crystal, space group, case, functional, remark, result, expt.
bare (001) surface of C54-TiSi2, -, "Si atom (in C8H21N2Si; bonded to H and 2 N, and to Si of the surface) of reacted SiH2(NHtBu)2 (split into C8H21N2Si (on Si and Ti) and H (on Si)), areal coverage of 0.64 per square nanometer", r2SCAN ΔSCF on r2SCAN+rVV10 geometries, "not checked against measurements; the thin slab distorts; the surface is metastable, as it has a lower form; other products may be lower", "core-level Si 2p3/2 binding-energy shift (relative to Si bonded to 2 H and 2 N in gaseous SiH2(NHtBu)2, after adding the adsorbate-free surface's work function) -1.31 eV; initial-state part of the Si 2p3/2 shift (relative to Si bonded to 2 H and 2 N in gaseous SiH2(NHtBu)2, after adding the adsorbate-free surface's work function) 1.49 eV; final-state (screening) part of the Si 2p3/2 shift (relative to Si bonded to 2 H and 2 N in gaseous SiH2(NHtBu)2, after adding the adsorbate-free surface's work function) -2.80 eV", -
InGaZnO4 (IGZO), "P2/m, monoclinic", "O interstitial (O_i), ordered-cation model, N↑ − N↓ equivalent to 0 μB at q = +2 and 1 μB at q = +1", r2SCAN meta-GGA, one charge would lose its carrier to a band, mass-weighted displacement ΔQ between the charge states (+2/+1) 9.43 amu^½ Å; largest displacement of an atom between the charge states (+2/+1) 0.93 Å, -
the gas-phase reaction In(acac)3 + NH3 → In(NH2)(acac)2 + Hacac, -, acac: acetylacetonato, ωB97M-V, -, magnitude of the transition state's imaginary frequency 860 cm-1; N-H distance in the transition state (breaking bond) 1.337 Å; In-O distance in the transition state (breaking bond) 3.474 Å; O-H distance in the transition state (forming bond) 1.162 Å; In-N distance in the transition state (forming bond) 2.083 Å, -
H3PO4-mediated Y–O bond scission in the Y2O3 model cluster Y(OH)2(H2O)-OY(OH)2(H2O) in water, -, "3 additional explicit water molecules, 1 M etchant, pathway in which the metal first binds the incoming group", ωB97M-V/C-PCM//B3LYP-D4, "this method missed its lab check; the change with temperature is unreliable; the metal has fewer neighbors than in many solids, so may react far more easily than its film; the metal may hold too few waters; ωB97M-V's barriers on metals are below measured ones; forms with a further bridge, which can be much lower, were left out", "log10 of the Eyring rate per bond in s⁻¹ (80 °C, 1 mol/L of etchant) 2.2; log10 of the Eyring rate per bond in s⁻¹ (160 °C, 1 mol/L of etchant) 4.1", -
5-coordinate surface site on α-AlF3(01-12), -, "reaction Al(HCOO)2* + F* + HCOOH(g) → Al(HCOO)3* + HF(g) at a top Al atom (originally bonded to 5 F), simulation cell with a 1.92 nm² cross-section parallel to the surface", ωB97M-V//r2SCAN+rVV10, not checked against measurements; a state may be metastable, reaction energy of the ligand's uptake 1.35 eV, -
HfZrO4, Pc, "interstitial Al, an ordered alloy, in the lowest form on its migration path", DFT (PBEsol), a rival form or path lies close; not checked against measurements, "lowest principal value of the elastic dipole (positive if it expands the crystal) (charge +3, Fermi level at the valence band top) 10.6 eV; middle principal value of the elastic dipole (positive if it expands the crystal) (charge +3, Fermi level at the valence band top) 15.2 eV; highest principal value of the elastic dipole (positive if it expands the crystal) (charge +3, Fermi level at the valence band top) 35.1 eV", -
"V_O defect in amorphous In-Ga oxide, In/Ga = 2/1", -, "Δμ = 0 relative to ½O2, EF = CBM, sample 6 with 180 atoms", DD-PBE0, a learned potential made the glass; not checked against measurements, formation energy at the most stable site (charge 0) 2.36 eV, -
Ta_4 cluster on α-cristobalite SiO2(101) functionalized with F at 4.9 per nm², -, "lowest-lying isomer found, unreacted with the support", DFT (PBEsol), the same calculation in r2SCAN+rVV10 missed its lab check; rests on an intact structure that is metastable against reacting with the surface, binding energy per atom against isolated adatoms (positive if bound) 5.14 eV; energy to detach one atom as an isolated adatom 6.96 eV; energy per atom relative to the bulk metal 3.70 eV; binding energy per atom against free atoms (positive if bound) 5.24 eV; energy to split into adsorbed clusters of 2 and 2 atoms 6.97 eV, -
pair of neutral Ni and La atoms in vacuum, -, lowest-lying electronic state obtained, scalar-relativistic r2SCAN, -, highest occupied orbital energy (1.3 Å apart) -2.94 eV; highest occupied orbital energy (1.4 Å apart) -2.94 eV; highest occupied orbital energy (1.5 Å apart) -2.88 eV; highest occupied orbital energy (1.6 Å apart) -2.78 eV; highest occupied orbital energy (1.8 Å apart) -2.54 eV; highest occupied orbital energy (2 Å apart) -2.99 eV, -
pyridine adsorbed on β-Si3N4(0001) with 6.0 NH2 and 6.0 NH per nm², -, "non-dissociative adsorption, θ = 0.67 nm⁻²", ωB97M-V//r2SCAN+rVV10, not checked against measurements, adsorption energy (negative if bound) -0.46 eV, -
Co2Al9, "P21/c, monoclinic", -, optB88-vdW//rev-vdW-DF2, -, formation energy -0.35 eV per atom, formation enthalpy -79.2 kcal/mol (298 K)
V_O–F complex near the a-HfO2/a-InGaZn4O7 interface, -, 2.7 Å into the a-InGaZn4O7 from interface 1, HISS, one site in one model; includes a wider rearrangement of the stack; a lower structure may be missing; not checked against measurements, "passivation reaction energy (negative if exothermic) exchanging atoms with F2 molecules (Fermi level at mid-gap of amorphous InGaZn4O7) -2.79 eV; passivation reaction energy (negative if exothermic) from HF, releasing 1/2 H2 (Fermi level at mid-gap of amorphous InGaZn4O7) 0.25 eV", -